Computed values

compound  space group  theory  magnetization M [μB/atom]
SrPoO3  Pnma, orthorhombic  r²SCAN+rVV10  0.00
Na2ZnBr4  Pmn21, orthorhombic  r²SCAN+rVV10  0.00
NaSbF6  P312  PBEsol  0.00
BiSbCl2  C2/m  r²SCAN+D4  0.00
RbPdTlAs2  Cmcm, orthorhombic  r²SCAN+rVV10  0.00
ZnV2O6 (zinc metavanadate)  R3, rhombohedral  r²SCAN  0.00
PdCuH  P4/mmm, tetragonal  PBEsol  0.00
Sr13Sn5Te18  Cm, monoclinic  r²SCAN+rVV10  0.00
Li3RhAl4  R3m, rhombohedral  r²SCAN  0.00
PdSnPo  P213  PBEsol  0.00
SbTeI (antimony telluride iodide)  C2/m, monoclinic  vdW-DF3-opt2  0.00
Hf2Mo3Zn  R-3m, rhombohedral  r²SCAN  0.00
CdCl (cadmium monochloride)  P21/m, monoclinic  r²SCAN+rVV10  0.00
K2AlBiH2  Imm2, orthorhombic  r²SCAN  0.00
Ni2HfSb  P63/mmc, hexagonal  r²SCAN  0.00
Li2HfO3 (lithium metahafnate)  C2/m, monoclinic  r²SCAN+rVV10  0.00
Lu2SnTe4  Fd-3m, cubic  r²SCAN+rVV10  0.00
Li12SrHg  Fm-3c, cubic  r²SCAN  0.00
LiCaF3  R3c  r²SCAN  0.00
SbBO4  I-4, tetragonal  r²SCAN+rVV10  0.00
SnClF (stannous chlorofluoride)  P4/nmm, tetragonal  PBEsol  0.00
V2Ga4Ge  P4/mbm, tetragonal  r²SCAN+rVV10  0.00
AlSiSe3  R-3, rhombohedral  r²SCAN+rVV10  0.00
HgSbS3  P-1, triclinic  r²SCAN+rVV10  0.00